Simulation summary

* orthorhombic NaTlS2 in Fdd2, #43: r2SCAN meta-GGA ρ 5.00 g cm⁻³, cohesive energy E_c 2.95 eV per atom